Compound  Space group  Case  Theory  Remark  Result
cubic perovskite PbSnO3  Pm-3m  -  GGA-PBEsol  doubtful  hole eff. mass (directional harmonic avg.) 1.470 m_e
PbCaZrTiO<sub>6</sub>  F-43m  -  GGA-PBEsol  doubtful  hole eff. mass (directional harmonic avg.) 1.435 m_e
ordered Sn<sub>0.75</sub>Ge<sub>0.25</sub>Se  Pm  -  rev-vdW-DF2  -  hole eff. mass (directional harmonic avg.) 0.242 m_e
PbO  -  sheet  r²SCAN  -  hole eff. mass (directional harmonic avg.) 1.795 m_e
ScInAl<sub>2</sub>O<sub>6</sub>  R3  -4.5% uniaxial strain along [0001], other dimensions held  GGA-PBE  -  hole eff. mass (directional harmonic avg.) 0.907 m_e; strain energy 16.97 meV atom⁻¹; uniaxial normal stress (compression negative) -11.37 GPa
ordered In<sub>0.4</sub>Ga<sub>0.4</sub>Al<sub>0.2</sub>P  Cm  +2% biaxial strain in the (010) plane, other dimensions held  GGA-PBEsol  -  hole eff. mass (directional harmonic avg.) 0.193 m_e; strain energy 9.645 meV atom⁻¹; mean in-plane stress σ<sub>∥</sub> (positive = tensile) 3.439 GPa
ordered Ba<sub>0.5</sub>Sr<sub>0.5</sub>ZrO<sub>3</sub>  P4/mmm  +3% biaxial strain in the (001) plane  GGA-PBEsol  doubtful  hole eff. mass (directional harmonic avg.) 1.292 m_e
As<sub>2</sub>Se<sub>3</sub>  C2/m  -  PBE+rVV10L  -  hole eff. mass (directional harmonic avg.) 0.265 m_e
ordered Ga<sub>0.125</sub>Al<sub>0.875</sub>P  Pm  -  r²SCAN  -  hole eff. mass (directional harmonic avg.) 0.439 m_e
KScZr<sub>2</sub>O<sub>6</sub>  I-42m  -  PBE+U  -  hole eff. mass (directional harmonic avg.) 1.270 m_e
ordered YTa<sub>0.5</sub>Nb<sub>0.5</sub>O<sub>4</sub>  P2  at 8 GPa  GLLB-SC  -  hole eff. mass (directional harmonic avg.) 2.083 m_e
Cs2HgCl4  P21  -  GLLB-SC  doubtful  hole eff. mass (directional harmonic avg.) 1.698 m_e
Cd<sub>2</sub>ZnSe<sub>3</sub>  I-4m2  +3% biaxial strain in the (001) plane  GGA-PBE  -  hole eff. mass (directional harmonic avg.) 0.174 m_e; strain energy 6.856 meV atom⁻¹; mean in-plane stress σ<sub>∥</sub> (positive = tensile) 1.371 GPa
La<sub>2</sub>ZrN<sub>2</sub>S<sub>2</sub>  P-6m2  -  r²SCAN  -  hole eff. mass (directional harmonic avg.) 0.340 m_e
Al4Se3S  P3m1  on the lattice of Ga4Se3S  rev-vdW-DF2  -  hole eff. mass (directional harmonic avg.) 0.406 m_e
ordered Cd<sub>0.25</sub>Mg<sub>0.75</sub>O  -  ultrathin sheet  GGA-PBEsol  -  hole eff. mass (directional harmonic avg.) 2.187 m_e